Simulation summary

| crystal | case | theory | shortest In-Mo distance [Å] | deformation energy of the sheet [eV] |
|---|---|---|---|---|
| one In atom on free-standing monolayer 1H-MoS2 with Re in place of one Mo | at the transition state for passing through | r2SCAN+rVV10 | 3.12 | 7.44 |